Calculated properties

Q: What does r²SCAN+rVV10 give for the Li₂Sn₂S₃ (011̄2) surface (space group R3̄m) (remark: perhaps lowered by a distortion)?
A: The surface energy is 0.33 J/m².